Simulation summary

| Crystal | Space group | Method | Refractive index in the long-wavelength limit | Electronic part of the relative permittivity (ε_el) | RI at 589 nm | Δn (long-wavelength limit) | Birefringence (λ = 589 nm) | Abbe value |
|---|---|---|---|---|---|---|---|---|
| RbYMgBr6 | P-31c | r2SCAN+rVV10 shifted to the HSE06 gap | 1.73 | 3.00 | 1.77 | 0.017 | 0.020 | 33 |